r²SCAN predicts that an O atom (bonded to 2 In and 1 Zn at 1.89 to 2.11 Å) in low-density a-InGaZnO4 (ρ = 5.53 g/cm³) (sample 8, generated by quenching, no defect introduced) (remark: such values missed their lab check; a learned potential made the glass) has a ¹⁷O quadrupolar coupling constant C_Q of 4.11 MHz and an electric-field-gradient (EFG) asymmetry η of 0.84.